Computed values

## InGaZnO₄ (P2/m, no. 10), complex of antisite zinc on the gallium sublattice and tungsten on the indium site (Zn_Ga–W_In), Ga and Zn ordered in rows, charge +1, spin 1/2, on the In site with 6 O at a mean 2.19 Å, about C1 symmetry, nucleus: In with 6 O at 2.14 to 2.31 Å, 3.34 Å from the atom with the most spin, mean of 2 alike
DD-PBE0 on HSE06 geometries results
remark: the isotropic part lacks core polarization
A_iso(¹¹⁵In): 335 MHz
b(¹¹⁵In) (A∥ = a + 2b): 5.12 MHz

## zinc-blende InP (F-43m), In on P's site, charge +3, spin 1/2, about Cs symmetry, nucleus: In with 4 P at 2.54 to 2.57 Å, 6.52 Å from the atom with the most spin, mean of 2 alike
PBEsol on HSE06 geometries results
remark: this charge is never the stable one; the isotropic part lacks core polarization
A_iso(¹¹⁵In): 22.4 MHz
b(¹¹⁵In) (A∥ = a + 2b): 4.42 MHz

## cubic In₂O₃, complex of zirconium on the indium site and magnesium on the indium site (Zr_In–Mg_In), charge +1, spin 1/2, on the In site with 6 O at a mean 2.18 Å and the In site with 6 O at a mean 2.19 Å, about C1 symmetry, nucleus: In with 5 O at 2.09 to 2.19 Å, 2.58 Å from the atom with the most spin
PBEsol on HSE06 geometries results
remark: the isotropic part lacks core polarization
A_iso(¹¹⁵In): -124 MHz
b(¹¹⁵In) (A∥ = a + 2b): 1.28 MHz